Computed values

Task: estimate the HSE06@PBE result for ordered Hf0.75Zr0.25O2 in P-4m2 (+1.5% uniaxial strain along [100]).
Answer: calculated band gap Eg 6.30 eV

Q: What does GW (G0W0@PBEsol) give for ordered AlTe0.5Se0.25S0.25 in P3m1 (+0.8% biaxial strain in the (0001) plane)?
A: The calculated band gap Eg is 1.52 eV.

Q: What does PBEsol+D3 give for ordered Cd0.5Hg0.5S0.5Te0.5 in P3m1?
A: The calculated band gap Eg is 0.00 eV.

Q: What does GGA-PBEsol give for kagome LuMn6Sn6 in P6/mmm?
A: The calculated band gap Eg is 0.00 eV.

Task: estimate the HSE06@PBE result for ordered Mg0.375Cd0.25Zn0.375O in P3m1.
Answer: calculated band gap Eg 2.18 eV

Q: What does LDA give for Al3Cu3Co in R3m (+2.4% biaxial strain in the (0001) plane)?
A: The calculated band gap Eg is 0.00 eV.

Task: estimate the PW91 result for CrW3NbN5 in P3m1.
Answer: calculated band gap Eg 0.00 eV

Q: What does GGA-PBEsol give for ordered Hf0.6Zr0.4O2 in R-3m (+3% biaxial strain in the (10-10) plane)?
A: The calculated band gap Eg is 3.24 eV.

Q: What does PBEsol0 give for AlLuLa2O6 in P-6m2?
A: The calculated band gap Eg is 5.50 eV.

Task: estimate the r²SCANh result for TiNaTlF6 in F-43m (on the lattice of KNaTiF6).
Answer: calculated band gap Eg 4.63 eV

Q: What does GGA-PBE give for ordered Y3Ta0.5Nb0.5O7 in C2/m (+0.75% biaxial strain in the (010) plane)?
A: The calculated band gap Eg is 3.01 eV.

Task: estimate the HSEsol result for BaB2SnO6 in R-3 (on the lattice of BaB2TiO6).
Answer: calculated band gap Eg 6.12 eV

When unstrained PbTe (Fm-3m) is measured, the band gap is 0.31 eV (direct).
Q: What does GGA-PBE give for B1 lead telluride (+1% biaxial strain in the (001) plane)?
A: The calculated band gap Eg is 0.83 eV.

Q: What does vdW-DF-cx give for NiPtCoRu in Pmmm?
A: The calculated band gap Eg is 0.00 eV.

Q: What does optB88-vdW give for Al8Co3Ru5 in Pmmm (+1.12% shear strain between [010] and [001])?
A: The calculated band gap Eg is 0.00 eV.

Task: estimate the GGA-PBE result for CuCoRu2 in Pmmm (-1.5% biaxial strain in the (001) plane) (remark: doubtful).
Answer: calculated band gap Eg 0.00 eV

Q: What does HSE06 give for Li5PS4Cl2 in Amm2 (-1.5% uniaxial strain along [010])?
A: The calculated band gap Eg is 3.90 eV.

Task: estimate the HSE06@PBE result for ordered In0.125Ga0.875P in P3m1 (+2% biaxial strain in the (0001) plane).
Answer: calculated band gap Eg 1.47 eV

Task: estimate the r²SCAN result for ordered TlGaS0.25Se1.75 in P3m1.
Answer: calculated band gap Eg 0.34 eV

Measurements on unstrained SiO2 (phase not stated) find a band gap of 9.0 eV (indirect).
Task: estimate the HSE06 result for silica in C2/c (+1.6% biaxial strain in the (010) plane, other dimensions held).
Answer: calculated band gap Eg 7.22 eV

In the lab, HgO (montroydite, Pnma) shows a band gap of 1.9 eV.
Task: estimate the LDA result for cinnabar-type mercuric oxide.
Answer: calculated band gap Eg 1.13 eV

Task: estimate the HSE06@PBE result for Sn2ZrS6 in C2/m (-0.75% biaxial strain in the (001) plane).
Answer: calculated band gap Eg 1.66 eV

Task: estimate the PBE+D3(BJ) result for ordered K1.5Na0.5TeO3 in P-3.
Answer: calculated band gap Eg 3.49 eV

Task: estimate the r²SCAN result for ordered Sn0.5Ge0.5 in Imm2.
Answer: calculated band gap Eg 0.00 eV